Simulation summary

Formula, Symmetry, Functional, Density of states within about 0.4 eV of the Fermi energy [states/eV per atom], Energy relative to the Cm ordering with 67% unlike pairs [meV atom⁻¹]
AlAsGaN, "Pm, #6", r2SCAN, 0.073, -41.65